Computed values

monoclinic Al5NbNi2 [No. 12] by BEEF-vdW → density of states within about 0.4 eV of the Fermi level 0.337 states/eV per atom
orthorhombic Cl2OOs [No. 71] by rVV10 → density of states within about 0.4 eV of the Fermi level 0.219 states/eV per atom
ScTi7Mo2Al6 [C2] by r2SCAN meta-GGA (remark: doubtful: the average over energy may be far from the value at the Fermi level itself, and can even change the other way) → density of states within about 0.4 eV of the Fermi level 0.665 states/eV per atom
cubic CuPt7 [No. 225], Bi_Cu, 1 of 4 replaced by LDA+SOC → density of states within about 0.4 eV of the Fermi level 1.027 states/eV per atom
HfNi2As2 [P-3m1] by DFT (PBEsol) → density of states within about 0.4 eV of the Fermi level 0.602 states/eV per atom
MgSc5N6 [C2/m] by r²SCAN+rVV10 → density of states within about 0.4 eV of the Fermi level 0.345 states/eV per atom
tetragonal B2IrN2NiY2 [No. 115], Vac_Ir⁰, 32 atoms/cell by TASK → density of states within about 0.4 eV of the Fermi level 0.273 states/eV per atom
tetragonal Al5Mo2Ru [No. 123], Vac_Al⁰ (next to 8 Al and 4 Mo), 32 atoms/cell by HSE06 hybrid DFT → density of states within about 0.4 eV of the Fermi level 0.488 states/eV per atom
orthorhombic Co6NiTi5 [No. 71] by r²SCAN+rVV10 → density of states within about 0.4 eV of the Fermi level 0.730 states/eV per atom
tetragonal AuCu9Pd2 [No. 123], Pt_Cu (site 2 of 4), 1 of 36 replaced by DFT (PBEsol) → density of states within about 0.4 eV of the Fermi level 0.338 states/eV per atom
tetragonal BiPt9Sn2 [No. 123], Bi_Pt⁰ (site 4 of 4), 24 atoms/cell by OFR2 → density of states within about 0.4 eV of the Fermi level 0.539 states/eV per atom
hexagonal CSeTiZr [No. 187] by BLYP → density of states within about 0.4 eV of the Fermi level 0.312 states/eV per atom
Zr2Rh2Ag [P4/mbm] by SG4 → density of states within about 0.4 eV of the Fermi level 0.699 states/eV per atom
orthorhombic GaSi2Ta5 [No. 69] by HSEsol → density of states within about 0.4 eV of the Fermi level 0.204 states/eV per atom
D019 Ir3W [No. 194], Ti_Ir, 1 of 18 replaced by DFT (PBEsol) → density of states within about 0.4 eV of the Fermi level 0.634 states/eV per atom
monoclinic HfS2Te2V [No. 10] by r²SCAN+D3(BJ) → density of states within about 0.4 eV of the Fermi level 0.452 states/eV per atom, spin polarisation near the Fermi level 62.13 %, largest spin moment on one atom 1.504 μB
Fe2CoGe [F-43m], Si substituting for Ge, 1 in 8 by r2SCAN meta-GGA → density of states within about 0.4 eV of the Fermi level 0.608 states/eV per atom, spin polarisation near the Fermi level -30.89 %, net spin moment of the cell 46.12 μB, largest spin moment on one atom 2.889 μB
lacunar spinel AlS8V4 [No. 216], Se_S (4-fold site), 1 of 16 replaced by r²SCAN+D3(BJ) → density of states within about 0.4 eV of the Fermi level 0.249 states/eV per atom, spin polarisation near the Fermi level -50.29 %, net spin moment of the cell 10 μB, largest spin moment on one atom 1.312 μB
rhombohedral MgSr2Zn [No. 160], Cu_Mg, 1 of 7 replaced by r2SCAN meta-GGA → density of states within about 0.4 eV of the Fermi level 0.882 states/eV per atom
rhombohedral Ag2Al9CuTi3 [No. 146] by r2SCAN meta-GGA → density of states within about 0.4 eV of the Fermi level 0.562 states/eV per atom, energy of mixing from TiCuAl3 and TiAgAl3 in the P3m1 structure 3.098 meV/atom
HfTiN2 [P63/mmc], neutral Hf-on-Ti antisite, 32-atom cell by LAK → density of states within about 0.4 eV of the Fermi level 0.103 states/eV per atom
tetragonal Ca5Ge3H [No. 140] by HSE06 hybrid DFT → density of states within about 0.4 eV of the Fermi level 0.415 states/eV per atom
ZrTiZn4 [F-43m], Ni substituting for Zn, 1 in 16 by SOGGA11 → density of states within about 0.4 eV of the Fermi level 0.805 states/eV per atom, spin polarisation near the Fermi level -3.14 %, largest spin moment on one atom 1.018 μB
cubic nickel diantimonide [No. 205] by HSE12s → density of states within about 0.4 eV of the Fermi level 0.270 states/eV per atom
tetragonal AgCuSi2Sr [No. 119] by OFR2 → density of states within about 0.4 eV of the Fermi level 0.325 states/eV per atom
orthorhombic Ga2NiPtSr [No. 67] by N12 → density of states within about 0.4 eV of the Fermi level 0.525 states/eV per atom
tetragonal V3W5 [No. 123], Va_W⁰ (next to 5 V and 9 W), 32 atoms/cell by r²SCAN+D3(BJ) → density of states within about 0.4 eV of the Fermi level 0.705 states/eV per atom
tetragonal B2GaV5 [No. 140], H_i⁰, 32 atoms/cell by r²SCAN+SOC → density of states within about 0.4 eV of the Fermi level 0.523 states/eV per atom
IrCo2Ni3Si6 [Pmm2] by r2SCAN meta-GGA → density of states within about 0.4 eV of the Fermi level 0.266 states/eV per atom, spin polarisation near the Fermi level -21.76 %, largest spin moment on one atom 0.629 μB
tetragonal AlPd5Ta [No. 123], Nb_Ta, 1 of 4 replaced by r2SCAN meta-GGA → density of states within about 0.4 eV of the Fermi level 0.448 states/eV per atom
AgCuNiSn [R-3m], neutral Ni vacancy, 32-atom cell by DFT (PBEsol) → density of states within about 0.4 eV of the Fermi level 0.408 states/eV per atom
monoclinic Al4W [No. 8], Sn_Al (site 2 of 7), 1 of 24 replaced by DFT (PBEsol) → density of states within about 0.4 eV of the Fermi level 0.282 states/eV per atom